## Ba₄BiAsO in Cmcm
r2SCAN+rVV10 results
bulk elastic modulus: 39 GPa

## C₁₂H₁₃N₅O₅ in P2₁
r2SCAN+rVV10 shifted to the HSE06 gap results
long-wavelength refractive index: 1.80
optical dielectric constant: 3.23
refractive index at 589 nm: 1.85
static electronic birefringence: 0.321
birefringence (λ = 589 nm): 0.360
Abbe value: 19

## ScCu₆Au₆ in Immm
r2SCAN meta-GGA results
ΔE_f: -0.2 eV/atom

## Cs₂LiNbTe₄ in Fddd
r2SCAN+rVV10 results
V_zz(Te): 1.17 ×10²¹ V/m²
quadrupole asymmetry parameter for tellurium: 0.88

## Rb2NaUSe4 in P2/m
r2SCAN+rVV10 results
calculated band-gap energy: 0.9 eV

## BaBe2Cl6 in C2/c
r2SCAN+rVV10 results
effective mass of holes in the [101̄] direction: 1.2 m0
hole effective mass at 23 degrees from the direction perpendicular to the ab plane: 7.0 m0
m_h* (∥ b): 43 m0

## A-lanthanum oxide
r2SCAN meta-GGA results
K/μ: 2.86
longitudinal acoustic velocity: 5.21 km s⁻¹
shear wave velocity: 2.55 km s⁻¹
average acoustic velocity: 2.86 km s⁻¹
T_Debye: 335 K
theoretical minimum κ_L: 0.89 W m-1 K-1
observed: Debye temperature = 433 K

## Y₂AlSiC in P2₁/m
r2SCAN meta-GGA results
yttrium 4d occupation number per atom: 2.0
aluminum 3p occupation number per atom: 2.0
silicon 3p occupation number per atom: 3.2
centroid of the occupied Si 3p PDOS (E_F = 0): -2.61 eV
carbon 2p occupation number per atom: 3.4
centroid of the occupied C 2p PDOS (E_F = 0): -2.50 eV

## C₃H₅N₅O₆ in P1̄
r2SCAN+rVV10 results
electron DOS effective mass: 20 m0
CB effective density of states at room temperature: 2.2e+21 per cm³
spacing of the two lowest CBs: 0.03 eV
hole effective mass m_p*: 8.0 m0
effective hole mass for density of states calculations: 6.9 m0
hole effective density of states (Nv) at room temperature: 4.5e+20 per cm³

## Sc3CuGa2 in P4/mmm
r2SCAN meta-GGA results
unscreened free-electron (Drude) plasma energy: 3.46 eV
lowest of the three principal unscreened plasma energies: 3.04 eV
lowest plasmon frequency: 13.95 eV
solar absorptance at zero transmittance: 46 %
visible light transmittance of a 10 nm film: 22 %
width of the photon-energy range with hyperbolic dispersion: 0.00 eV

## NaSbBr4 in C2
r2SCAN+rVV10 results
hole effective mass at 13 degrees from the direction perpendicular to the ab plane: 1.2 m0
m_h* (∥ b): 3.1 m0
hole band mass in a direction inclined at 13° to [100]: 4.6 m0

## LaAu₂Al₃ in C2/m
r2SCAN meta-GGA results
bulk elastic modulus: 103 GPa

## HoCo₂Ge₂ in I4/mmm
r2SCAN meta-GGA results
11 component of the elastic stiffness tensor in Voigt notation: 212 GPa
12 component of the elastic stiffness tensor in Voigt notation: 62.8 GPa
13 component of the elastic stiffness tensor in Voigt notation: 94.0 GPa
33 component of the elastic stiffness tensor in Voigt notation: 216 GPa
44 component of the elastic stiffness tensor in Voigt notation: 80.8 GPa
66 component of the elastic stiffness tensor in Voigt notation: 79.4 GPa

## NpH₂Cl₈ in C2/m
r2SCAN+rVV10 results
magnitude of the Np spin magnetic moment with spin-orbit coupling: 1.23 μ_B
total spin moment (SOC included): 0.94 μB per formula unit

## AuAs₃ in Pmm2
r2SCAN meta-GGA results
average Bader charge of Au: -0.18 e
average Bader charge of As: 0.06 e

## CrFeRuSi in F4̄3m
r2SCAN meta-GGA results
m_e*: 3.80 m0

## Zr₃AlC in Pm3̄m
r2SCAN meta-GGA results
remark: metallic, and in good metals electrons carry most of the heat
K/μ: 1.67
longitudinal acoustic velocity: 6.74 km s⁻¹
shear wave velocity: 3.89 km s⁻¹
average acoustic velocity: 4.31 km s⁻¹
T_Debye: 486 K
theoretical minimum κ_L: 1.2 W m-1 K-1

## La4Pd3Sb8 in P-4m2
r2SCAN+rVV10 results
lanthanum 5d occupation number per atom: 2.2
centroid of the occupied La 5d PDOS (E_F = 0): -2.39 eV
lanthanum 4f occupation number per atom: 0.2
centroid of the occupied La 4f PDOS (E_F = 0): -1.57 eV
palladium 4d occupation number per atom: 9.3
centroid of the occupied Pd 4d PDOS (E_F = 0): -3.30 eV

## K₃Sr₂PtO₆ in C2/m
r2SCAN meta-GGA results
potassium 3p occupation number per atom: 5.9
occupied K 3p band centre relative to the VBM: -13.34 eV
platinum 5d occupation number per atom: 7.4
occupied Pt 5d band centre relative to the VBM: -4.11 eV
oxygen 2p occupation number per atom: 5.1
occupied O 2p band centre relative to the VBM: -2.17 eV

## Cd₃BeTe₄ in I4̄2m
r2SCAN+rVV10 results
K/μ: 2.58
longitudinal acoustic velocity: 3.51 km s⁻¹
shear wave velocity: 1.77 km s⁻¹
average acoustic velocity: 1.99 km s⁻¹
T_Debye: 188 K
theoretical minimum κ_L: 0.40 W m-1 K-1

## RbTlCr₂O₈ in P3̄
HSE06 hybrid DFT results
calculated band-gap energy: 3.5 eV

## Ra₂BiScO₆ in Fm3̄m
r2SCAN meta-GGA results
oxygen 2p occupation number per atom: 5.1
occupied O 2p band centre relative to the VBM: -1.46 eV

## Mg₈Ag₆In in R3̄
r2SCAN meta-GGA results
R(450 nm): 64 %
R(550 nm): 63 %
R(633 nm): 69 %
R(650 nm): 71 %

## Ba₃SiO in Pm3̄m
r2SCAN+rVV10 results
average volume per atom: 30 A^3/atom